DFT results

hydrogen-terminated silicon (111) with one hydrogen atom on each outermost silicon atom, S atom (in SH; bonded to H, and to Si of the surface) of reacted atomic S (turned into SH (with H from the slab, on Si)), surface coverage 0.87 nm⁻² by r2SCAN ΔSCF on r2SCAN+rVV10 geometries (remark: not checked against measurements; other products may be lower) -> core-level S 2p3/2 binding-energy shift (relative to S bonded to 2 H in gaseous H2S) -2.95 eV, initial-state part of the S 2p3/2 shift (relative to S bonded to 2 H in gaseous H2S) -0.04 eV, final-state (screening) part of the S 2p3/2 shift (relative to S bonded to 2 H in gaseous H2S) -2.91 eV
pristine surface of amorphous HfO2, S atom (in SH; bonded to H, and to Hf of the surface; accepting an H bond from O) of reacted H2S (split into SH (on Hf) and H (on O)), surface coverage 0.84 nm⁻² by HSE06 ΔSCF on r2SCAN+rVV10 geometries (remark: not checked against measurements; one small patch, and a learned potential made the glass; other products may be lower) -> core-level S 2p3/2 binding-energy shift (relative to S bonded to 2 H in gaseous H2S) -3.27 eV